Computed values

crystal	space group	system	method	remark	CQ(⁴³Ca) [MHz]	electric field gradient asymmetry parameter	Voronoi spin population of the atom [electrons]	net s-electron spin within the atom's projector augmented-wave sphere [electrons]	p contribution to the site's PAW-sphere spin magnetisation [electrons]	d contribution to the site's PAW-sphere spin magnetisation [electrons]
α-aluminum(III) oxide	R-3c, #167	nearest-neighbor C_Al–Ca_Al pair, charge +1, spin 1/2, about C1 symmetry, nucleus: Ca with 6 O at 2.08 to 2.34 Å, part of the defect, 2.08 Å from the atom with the most spin	HSE06	a lower, rearranged state exists	-4.98	0.44	0.017	0.005	0.007	0.008